First-principles data

Within GGA-PBEsol, the (10-10) surface of NiAs-type VP in P63/mmc (13.4 Å film) is found to have an E_surf of 1.93 J/m2. Within r²SCAN, a neutral Cd vacancy defect (VCd) (site 2 of 3) in ZnCd3MgTe5 in No. 8 (30-atom cell) is found to have a theoretical largest gap near EF of 1.653 eV and a theoretical gap between the highest occupied and lowest unoccupied levels of 0.000 eV. Within GGA-PBE, a neutral Cu interstitial in Cu in I4/mmm (under -0.8% of biaxial strain in the (001) plane, 27-atom cell) is found to have a largest atomic shift in the host crystal of 0.348 angstrom. MgSiTe3 in No. 160 was studied in r²SCAN, where its density of states within about 0.2 eV of the Fermi energy equals 0.438 states/eV per atom. Within HSE06@PBE, 2H-AlP(10-10) surface (6.7 Å film) is found to have an E_vac − E_CBM of 3.65 eV. Within GGA-PBEsol, In4Cu(110) surface in No. 68 (8.2 Å film) (remark: doubtful) is found to have a density of states within about 0.2 eV of the Fermi energy of 0.480 states/eV per atom. Substitutional Zn on the Al site (ZnAl) (next to 2 As and 2 P) in Al3Ga3P5As in No. 1 (1 in 6) was studied in GGA-PBE, where its substitution energy E_sub equals 1.24 eV. Within vdW-DF-C09, InSbSe3 in No. 12 is found to have a volume of 26.1 Å³/atom. Within GGA-PBE, LaYTaNbO8 in C2 (remark: doubtful: it includes the strain energy of another functional's geometry) is found to have a LaYTa2O8–LaYNb2O8 mixing energy (C2 endmembers as reference) of 0.552 meV per atom. Within GGA-PBE, substitutional Al on the Ge site (AlGe) in Ge3Si3N8 in No. 174 (1 in 6) is found to have a unit cell dimension a of 7.909 angstrom, a c-axis lattice parameter of 3.011 angstrom, an avg. dopant–NN distance (4 neighbors) of 1.853 angstrom and a relative change in volume per atom of 0.280 %. Within GGA-PBEsol, a neutral Te vacancy in a sheet of Hf3S2Se2Te2 (27-atom cell) (remark: doubtful) is found to have a work function φ of 4.70 eV. Within DFT-LDA, Pb substituting for Bi (site 3 of 3) in nevskite (BiSe) in P-3m1 (16.7% Pb) is found to have a theoretical gap between the highest occupied and lowest unoccupied levels of 0.000 eV.